Computed values

The band of the O-H stretch of OH bonded to Si (one mode per cell) at the reacting site after the step O-Ru(C5H5)* + H2O → O-Ru(OH)* + CpH (earlier: RuCp2 binds at O-H and loses Cp as CpH) on hydroxylated α-cristobalite SiO2(101) (single silanols, 4.9 OH/nm²) (1.6 nm² cell) was studied in r2SCAN+rVV10 (remark: the product may have lower forms), where its average bond length for the stretching mode equals 0.962 Å and its axial component of the bond's Cartesian interatomic force constant equals 49.5 eV/Å².